Formula; System; Functional; d(P–Ga) at the TS (bond formed) [angstrom]; d(H–As) at the TS (bond formed) [angstrom]; TS bond length of the P–H bond that is cleaved [angstrom]; Lower bound on the TS imaginary frequency [cm-1]
clean GaAs(110) with its in-plane lattice constants changed by −1.5%; "reaction PH3(g) → PH2* + H* (dissociative adsorption; PH2 goes to the Ga atom and H to the As atom) at two bonded surface atoms (bare Ga and bare As), 1.31 nm² cell"; r2SCAN+rVV10; 2.36; 1.73; 1.85; 854